compound & space group & method & result \\
\hline
Ga4AlAsPSb3 & P1 & PBE & mass per unit volume 4.847 g cm⁻³; mean distance to the closest neighbouring atom 2.526 Å; length of lattice vector a 7.302 Å; b-axis lattice constant 8.460 Å; lattice parameter c 9.440 Å; mean nearest-neighbour (NN) distance of arsenic for a coordination number of 4 2.530 Å \\
K$_4$AgAuSb$_2$ & C2/m & PBE & mass per unit volume 4.174 g cm⁻³; mean distance to the closest neighbouring atom 3.145 Å; length of lattice vector a 8.167 Å; b-axis lattice constant 10.61 Å; lattice parameter c 6.471 Å; β (conventional cell) 90.58 degrees \\
PdPt3As8 & R-3 & r2SCAN & mass per unit volume 9.857 g cm⁻³; mean distance to the closest neighbouring atom 2.448 Å; length of lattice vector a 8.509 Å; lattice parameter c 10.41 Å; mean nearest-neighbour (NN) distance of platinum for a coordination number of 6 2.510 Å; mean nearest-neighbour (NN) distance of palladium for a coordination number of 6 2.514 Å \\
ScGaO$_3$ & R32 & PBEsol & mass per unit volume 5.076 g cm⁻³; mean distance to the closest neighbouring atom 1.992 Å; length of lattice vector a 5.147 Å; lattice parameter c 13.92 Å; mean nearest-neighbour (NN) distance of gallium for a coordination number of 6 2.026 Å \\
Si$_7$C & P$\bar{4}$3m & PBEsol & mass per unit volume 2.512 g cm⁻³; mean distance to the closest neighbouring atom 2.124 Å; length of lattice vector a 5.167 Å; mean nearest-neighbour (NN) distance of silicon for a coordination number of 4 2.280 Å; mean nearest-neighbour (NN) distance of carbon for a coordination number of 4 2.004 Å \\
Al$_2$GaAs$_3$ & Cc & PBEsol & mass per unit volume 4.220 g cm⁻³; mean distance to the closest neighbouring atom 2.456 Å; length of lattice vector a 6.951 Å; b-axis lattice constant 12.04 Å; lattice parameter c 6.951 Å; β (conventional cell) 109.5 degrees \\
Sr$_4$H$_4$BrCl$_3$ & I4mm & PBE & mass per unit volume 3.638 g cm⁻³; mean distance to the closest neighbouring atom 2.711 Å; length of lattice vector a 5.879 Å; lattice parameter c 14.29 Å; mean nearest-neighbour (NN) distance of bromine for a coordination number of 9 3.224 Å; mean nearest-neighbour (NN) distance of chlorine for a coordination number of 9 3.186 Å \\
Rh2CoCu3Ni2 & Fmm2 & PBE & mass per unit volume 9.695 g cm⁻³; mean distance to the closest neighbouring atom 2.552 Å; length of lattice vector a 5.254 Å; b-axis lattice constant 8.445 Å; lattice parameter c 8.844 Å; mean nearest-neighbour (NN) distance of cobalt for a coordination number of 12 2.582 Å \\